gaseous SiH3(dmae) (name: (2-dimethylaminoethoxy)silane) was studied in binary-encounter-Bethe (BEB) theory on Hartree-Fock orbitals with an ωB97M-V threshold (remark: not checked against measurements), where its Maxwellian electron-impact ionization rate coefficient at T_e = 2 eV equals 3.7e-16 m³/s, its Maxwellian electron-impact ionization rate coefficient at T_e = 3 eV equals 2.9e-15 m³/s, its Maxwellian electron-impact ionization rate coefficient at T_e = 5 eV equals 2e-14 m³/s and its Maxwellian electron-impact ionization rate coefficient at T_e = 10 eV equals 1.1e-13 m³/s.